DD-RSH-CAM predicts that a Rh_Sb center in stibnite Sb2S3 (Pnma, #62) (at the 4c position, 5 × S at ⟨d⟩ = 2.70 Å) (remark: this charge state isn't settled) has a r_min(Rh–S), charge state q = -4 of 2.32 Å and a distance of the Rh atom from the lattice site, charge -4 of 0.43 Å. DD-RSH-CAM predicts that a Rh_Zn center in Zn4SeS3 (P-43m, #215) (atomically ordered alloy) has a r_min(Rh–S), charge state q = -1 of 2.38 Å and a distance of the Rh atom from the lattice site, charge -1 of 0.33 Å.